r2SCAN meta-GGA predicts that MgLaCuZn (space group F-43m) has a ΔH_f of -0.23 eV/atom.

MACE-MPA-0 (machine-learned potential) predicts that ZrNiSi (space group P-62m) has a ΔH_f of -0.84 eV/atom.

DFT (PBEsol) gives ordered Mg0.5Zn0.5Ge0.5Si0.5P2 (space group I-4) a ΔH_f of -0.29 eV/atom.

MACE-MPA-0 (machine-learned potential) gives La2AuCu (space group Fm-3m) a ΔH_f of -0.45 eV/atom.

HSE06 hybrid DFT gives K2Na2MgZn3P4 (space group Fmm2) a ΔH_f of -0.53 eV/atom.

vdW-DF2 predicts that Mg2SeTe (space group P4/mmm) has a ΔH_f of -1.08 eV/atom.

mBEEF gives MgPt2In (space group Cmcm) (remark: doubtful: it includes the strain energy of another functional's geometry) a ΔH_f of -0.75 eV/atom.

r2SCAN meta-GGA predicts that CsScSeTe (space group R3m) has a ΔH_f of -1.63 eV/atom.

MS-B86bl predicts that Ti3Ga (space group Pm-3n) has a ΔH_f of -0.33 eV/atom.

HSE06 hybrid DFT gives NbFe2In (space group Fm-3m) a ΔH_f of 0.48 eV/atom.

HSE06 hybrid DFT predicts that Ta5TiN6 (space group Imm2) (remark: doubtful: it includes the strain energy of another functional's geometry) has a ΔH_f of -1.37 eV/atom.

HSE06 hybrid DFT predicts that Li3PSe4 (space group P-43m) has a ΔH_f of -0.90 eV/atom.